Simulation summary

Calculations on the reaction O-H* + Ru(tmm)(CO)3 → O-Ru(CO)3(tmm·H)* (Ru(tmm)(CO)3 = tricarbonyl(trimethylenemethane)ruthenium) at a full inhibitor layer of tris(dimethylamino)(methyl)silane (bound by SiMe(NMe2)3 + H* → SiC5H15N2* + C2H7N; 1.4 per nm²), less one molecule per cell, on amorphous SiO2 with 4.1 OH per nm² (1.45 nm² cell) with ωB97M-V//r²SCAN+rVV10 (remark: not checked against measurements; one patch of a glass that a learned potential made; the slab has a lower form) yield a ΔE_TS (vs. separated reactants) of 0.31 eV, a barrier height measured from the adsorbed state of 1.16 eV, a shift of the transition-state energy by the inhibitor, inhibited less uninhibited surface, each at its best site of 0.18 eV and an adsorbed-product state energy with respect to the isolated reactants of -1.36 eV.

Calculations on the reaction Hf(NMe2)4 → HfC8H24N4(H)* (in which the surface's O-H bond parts, with what it took from the surface in brackets; Hf(NMe2)4 = tetrakis(dimethylamido)hafnium) at a full inhibitor layer of butylamine (bound by BuNH2 + OH* → C4H10N* + H2O; 4.2 per nm²), less one molecule per cell, on amorphous HfO2 with 6.7 OH per 100 Å² of surface (1.19 nm² cell) with rev-vdW-DF2//r²SCAN+rVV10 (remark: not checked against measurements; one patch of a glass that a learned potential made; the top may be a constrained point on the way into the layer) yield a ΔE_TS (vs. separated reactants) of 0.17 eV and a shift of the transition-state energy by the inhibitor, inhibited less uninhibited surface, each at its best site of 2.05 eV.

Calculations on the reaction [C6H5N]H* + HfCp(NMe2)3 → [C6H5N]Hf(C5H5)(NMe2)2* + HNMe2 (HfCp(NMe2)3 = (cyclopentadienyl)tris(dimethylamido)hafnium) at a full inhibitor layer of aniline (bound by aniline → C6H6N* + ½ H2; 1.9 per nm²) on bare (0001) face of ruthenium (1.57 nm² cell) with rev-vdW-DF2//r²SCAN+rVV10 (remark: not checked against measurements) yield a ΔE_TS (vs. separated reactants) of -0.12 eV, a barrier height measured from the adsorbed state of 0.82 eV, an adsorbed-product state energy with respect to the isolated reactants of -0.62 eV and an overall energy change of reaction from isolated reactants to isolated products of -0.58 eV.

With r²SCAN+rVV10, we obtain for the reaction OH* + tBuCOOH → O2CtBu* + H2O (tBuCOOH = pivalic acid) on amorphous Al2O3 with 7.2 OH per 100 Å² of surface (1.11 nm² cell) (remark: this method missed its lab check on barriers; one patch of a glass that a learned potential made; the slab has a lower form) a ΔE_TS (vs. separated reactants) of -1.26 eV.

With HSE06-D3(BJ)//r²SCAN+rVV10, we obtain for the reaction [C2H4S2]H* + MoO2Cl2 → [C2H4S2]MoO2Cl* + HCl at a full inhibitor layer of 1,2-ethanedithiol (bound by ethanedithiol + NH2* → C2H5S2* + NH3; 3.4 per nm²), less one molecule per cell, on amorphous Si3N4 with 4.3 NH2 and 4.3 NH per nm² (1.16 nm² cell) (remark: not checked against measurements; its edge-sharing tetrahedra may be unusually reactive; one patch of a glass that a learned potential made; the reference layer relaxed to a lower form; the slab has a lower form) a ΔE_TS (vs. separated reactants) of 0.02 eV, a barrier height measured from the adsorbed state of 1.11 eV, an adsorbed-product state energy with respect to the isolated reactants of -0.30 eV and an overall energy change of reaction from isolated reactants to isolated products of -0.12 eV.

With r²SCAN+rVV10, we obtain for the reaction [CHO2]* + HfCl4 → Cl* + [CHO2]HfCl3* at a full inhibitor layer of HCOOH (bound by HCOOH → CHO2* + ½ H2; 7.4 per nm²) on bare W(110) (1.48 nm² cell) (remark: not checked against measurements; from a constrained structure, not a true saddle) a ΔE_TS (vs. separated reactants) of 0.49 eV and a barrier height measured from the adsorbed state of 2.13 eV.

Calculations on the reaction Hf(NEtMe)4 → C12H31HfN4* + H* (by C-H scission; Hf(NEtMe)4 = tetrakis(ethylmethylamido)hafnium) at a full inhibitor layer of acetylacetone (enol) (bound by Hacac → C5H7O2* + ½ H2; 2.7 per nm²), less one molecule per cell, on bare (111) face of copper (1.48 nm² cell) with optB88-vdW//r²SCAN+rVV10 (remark: not checked against measurements; from a constrained structure, not a true saddle; the inhibitors move aside, over an unknown barrier) yield a ΔE_TS (vs. separated reactants) of -0.27 eV, a barrier height measured from the adsorbed state of 1.17 eV and a shift of the transition-state energy by the inhibitor, inhibited less uninhibited surface, each at its best site of 0.66 eV.